Calculations on the gold lead oxide AuPbO2 (space group P63/mmc) with DFT (PBEsol) yield a density of states within about 0.2 eV of the Fermi level of 0.361 states/eV per atom.

Calculations on the bismuth ruthenium oxide BiRuO3 (space group R3c) (+1% biaxial strain in the (0001) plane) with DFT (PBEsol) yield a density of states within about 0.2 eV of the Fermi level of 0.621 states/eV per atom, an energy relative to the unstrained cell of 2.567 meV/atom and a mean in-plane stress, positive in tension of 3.716 GPa.

Calculations on InAlPSb (space group R3m) (+2% biaxial strain in the (0001) plane) with SCAN yield a density of states within about 0.2 eV of the Fermi level of 0.026 states/eV per atom.

With DFT (PBE), we obtain for TaRu3 intermetallic (space group Pm-3m) a density of states within about 0.2 eV of the Fermi level of 1.134 states/eV per atom, a mean Fermi velocity of 4.762 10⁵ m/s, a shear modulus (Hill average) of 129.3 GPa, a Young's modulus (Hill average) of 335.7 GPa, an elastic constant C11 of 390.9 GPa and an elastic constant C12 of 220.4 GPa.

With DFT (r2SCAN), we obtain for Mn3Co3Sn2 (space group Amm2) (-3% biaxial strain in the (001) plane, other dimensions held) a density of states within about 0.2 eV of the Fermi level of 0.538 states/eV per atom, a spin polarisation near the Fermi level of -29.79 % and a largest spin moment on one atom of 3.502 μB.

Calculations on the titanium cobalt aluminum nitride Ti4CoAlN2 (space group P-6m2) (-1.5% uniaxial strain along [0001]) with DFT (r2SCAN) yield a density of states within about 0.2 eV of the Fermi level of 0.710 states/eV per atom, an energy relative to the unstrained cell of 2.695 meV/atom and a uniaxial stress, positive in tension of -4.439 GPa.

Calculations on Ni2TeO (space group P4/mmm) with DFT (r2SCAN) (remark: not the ground state) yield a density of states within about 0.2 eV of the Fermi level of 0.550 states/eV per atom, a mean Fermi velocity of 5.538 10⁵ m/s, a spin polarisation near the Fermi level of -0.14 % and a largest spin moment on one atom of 1.329 μB.

Calculations on NiAs-type palladium antimonide with DFT (PBE) yield a density of states within about 0.2 eV of the Fermi level of 0.475 states/eV per atom, a mean Fermi velocity of 7.589 10⁵ m/s, a Drude plasma energy (mean over directions) of 6.656 eV, a Drude plasma energy (in the basal plane) of 6.750 eV, a Drude plasma energy (along c) of 6.465 eV and a resistivity times mean free path, ρλ (mean over directions) of 10.29 10⁻¹⁶ Ω m².

With DFT (PBEsol), we obtain for Co7Ni (space group Pmm2) (-0.75% biaxial strain in the (001) plane) a density of states within about 0.2 eV of the Fermi level of 0.803 states/eV per atom, a spin polarisation near the Fermi level of -59.55 %, a largest spin moment on one atom of 1.579 μB, an energy relative to the unstrained cell of 1.664 meV/atom and a mean in-plane stress, positive in tension of -3.438 GPa.

With DFT (r2SCAN), we obtain for SnGe6Pb (space group Pm) (+2% biaxial strain in the (100) plane) a density of states within about 0.2 eV of the Fermi level of 0.087 states/eV per atom.

Calculations on the indium gallium antimonide InGaSb2 (space group C222) with DFT-LDA yield a density of states within about 0.2 eV of the Fermi level of 0.397 states/eV per atom and a mean Fermi velocity of 10.52 10⁵ m/s.

Calculations on Mg5Ag intermetallic (space group R32) with PW91 (remark: doubtful) yield a density of states within about 0.2 eV of the Fermi level of 0.298 states/eV per atom.

Calculations on YHF (space group F-43m) (at 12 GPa) with DFT (PBE) yield a density of states within about 0.2 eV of the Fermi level of 0.379 states/eV per atom and a mean Fermi velocity of 4.657 10⁵ m/s.

Calculations on TiNbCo4 (space group F-43m) with DFT (PBEsol) yield a density of states within about 0.2 eV of the Fermi level of 1.393 states/eV per atom, a spin polarisation near the Fermi level of -7.12 % and a largest spin moment on one atom of 0.364 μB.

With DFT (PBE), we obtain for Ag3Cu3SnSb (space group Pmm2) (-1% biaxial strain in the (001) plane) a density of states within about 0.2 eV of the Fermi level of 0.206 states/eV per atom.

Calculations on AuInS2 (space group C2/m) with DFT (PBE) yield a density of states within about 0.2 eV of the Fermi level of 0.292 states/eV per atom and a mean Fermi velocity of 5.114 10⁵ m/s.

With DFT (PBE), we obtain for the lanthanum niobium sulfide LaNbS4 (space group Cm) (at 1 GPa) (remark: doubtful) a density of states within about 0.2 eV of the Fermi level of 0.378 states/eV per atom.

With DFT (PBE), we obtain for B2 RuGa (space group Pm-3m) a density of states within about 0.2 eV of the Fermi level of 0.944 states/eV per atom, a mean Fermi velocity of 4.610 10⁵ m/s, a Drude plasma energy (mean over directions) of 7.315 eV and a resistivity times mean free path, ρλ (mean over directions) of 5.816 10⁻¹⁶ Ω m².

Calculations on the iron cobalt lead carbide Fe3Co3Pb2C2 (space group Pmmm) with DFT-LDA yield a density of states within about 0.2 eV of the Fermi level of 0.808 states/eV per atom, a spin polarisation near the Fermi level of 1.32 % and a largest spin moment on one atom of 0.601 μB.

Calculations on a two-dimensional crystal of molybdenum tantalum sulfide MoTaS4 with PW91 yield a density of states within about 0.2 eV of the Fermi level of 0.446 states/eV per atom.

With DFT (r2SCAN), we obtain for LiInOTe (space group Pmm2) a density of states within about 0.2 eV of the Fermi level of 0.198 states/eV per atom and a mean Fermi velocity of 4.571 10⁵ m/s.

Calculations on BaCuGaP2 (space group I-4m2) (+1.12% shear strain between [100] and [001]) with PBE+D4 (remark: doubtful) yield a density of states within about 0.2 eV of the Fermi level of 0.097 states/eV per atom.

With DFT (PBEsol), we obtain for LiAuB2C2 (space group P-3m1) a density of states within about 0.2 eV of the Fermi level of 0.268 states/eV per atom.

With DFT-LDA, we obtain for Bi2RuFeO6 (space group R3) a density of states within about 0.2 eV of the Fermi level of 0.781 states/eV per atom, a spin polarisation near the Fermi level of 15.79 % and a largest spin moment on one atom of 3.534 μB.

With r²SCAN+SOC, we obtain for δ-hafnium nitride a density of states within about 0.2 eV of the Fermi level of 0.293 states/eV per atom and a mean Fermi velocity of 11.00 10⁵ m/s.

With DFT (PBEsol), we obtain for Pt3NiGe2Si2 (space group Pm) (+1.5% shear strain between [010] and [100]) a density of states within about 0.2 eV of the Fermi level of 0.284 states/eV per atom, an energy relative to the unstrained cell of 0.816 meV/atom and a shear stress of 1.173 GPa.

Calculations on the hafnium tungsten oxide HfWO4 (space group Cmmm) (-1.5% biaxial strain in the (001) plane, other dimensions held) with DFT (r2SCAN) yield a density of states within about 0.2 eV of the Fermi level of 0.707 states/eV per atom, an energy relative to the unstrained cell of 9.477 meV/atom and a mean in-plane stress, positive in tension of -8.799 GPa.

Calculations on the titanium hafnium silicide TiHfSi (space group P63/mmc) (+2.4% biaxial strain in the (0001) plane, other dimensions held) with DFT-LDA (remark: doubtful) yield a density of states within about 0.2 eV of the Fermi level of 0.413 states/eV per atom.

With DFT-LDA, we obtain for Ba3Hg3As2P (space group P-6) a density of states within about 0.2 eV of the Fermi level of 0.428 states/eV per atom.

With DFT (PBE), we obtain for the scandium ruthenium nickel carbide Sc2Ru3Ni3C2 (space group P-4m2) (+2% biaxial strain in the (001) plane, other dimensions held) a density of states within about 0.2 eV of the Fermi level of 0.678 states/eV per atom, an energy relative to the unstrained cell of 14.62 meV/atom and a mean in-plane stress, positive in tension of 8.799 GPa.

Calculations on La2FeAlO6 (space group R-3) with DFT (PBE) yield a density of states within about 0.2 eV of the Fermi level of 0.714 states/eV per atom, a spin polarisation near the Fermi level of -32.29 % and a largest spin moment on one atom of 2.209 μB.

Calculations on LaCu2 intermetallic (space group P6/mmm) with DFT (r2SCAN) yield a density of states within about 0.2 eV of the Fermi level of 0.578 states/eV per atom and a mean Fermi velocity of 5.769 10⁵ m/s.